crystal  case  theory  highest filled level relative to the vacuum (on the atom's side) [eV]  lowest empty level relative to the vacuum (on the atom's side) [eV]
single Al adatom on a free-standing h-BN monolayer containing a divacancy  as-landed position, N$_{sheet}$ = 70 with PBC  r2SCAN+rVV10  -4.36  -2.66